First-principles data

orthorhombic FePdNi2B2 (Fmm2, no. 42) was studied in DFT-PBEsol, where its magnetic moment equals 0.3 μB/atom.
Within WC, the (110) surface of FeNi2 (I4/mmm) (3.5 Å film) (remark: doubtful: it includes the strain energy of another functional's geometry) is found to have a surface energy of 2.9 J/m2.
tetragonal YbZn11 (I41/amd, no. 141) was studied in DFT (r2SCAN), where its formation energy equals -0.2 eV/atom.
Within rVV10, a two-dimensional crystal of monoclinic ZrV2Te6 (C2/m, no. 12) (2-layer stack) is found to have a cleavage energy of 0.4 J/m2.
Within AM05, Pd substituting for Sn in A15 V3Sn (Pm-3n) (1 in 8) is found to have a density of states within about 0.4 eV of the Fermi level of 1.318 states/eV per atom.
Within hybrid DFT (HSE06), tetragonal Sr2Mn2OSe2F2 (I4/mmm, no. 139) is found to have a computed widest gap near the Fermi level of 2.748 eV, a computed gap between filled and empty levels of 2.748 eV and a largest spin moment on one atom of 4.242 μB.
Within DFT (r2SCAN), the monoclinic ScHf2Zr3N6 (010) surface (C2/m, no. 12) (4.8 Å thick) is found to have a density of states within about 0.2 eV of the Fermi level of 0.568 states/eV per atom.
Within MEAM (force field), orthorhombic Mn2Fe10CoNi (Amm2, no. 38) is found to have an elastic Debye temperature of 364.6 K.